Nb_Cu in Cu(110) (site depth 2.5 Å) by rev-vdW-DF2 → Nb z-coordinate relative to the top atoms of the clean slab (positive towards vacuum) -2.37 Å, off-site relaxation distance of niobium 0.10 Å, d_min(Nb–Cu) 2.52 Å, Bader effective charge of Nb 0.99 e, maximum displacement of the host atoms 0.15 Å